Simulation summary

Al(C2H5)(dmap) adsorbed on Al/Cu-terminated θ-CuAl2(101), dmap: 1-dimethylamino-2-propoxide / rev-vdW-DF2 (remark: this method missed its lab check) / formation energy E_f with respect to solid aluminum and gaseous CH4, H2O, NH3 and H2: 2.84 eV
atomic O adsorbed on Ru(10-15) precovered with 1.8 PhEt per nm², 1.69 nm² cell, PhEt: ethylbenzene / r2SCAN+rVV10//rev-vdW-DF2 (remark: the same calculation in rev-vdW-DF2 missed its lab check on clean surfaces) / E_f (vs. H2O(g), H2(g)): -0.89 eV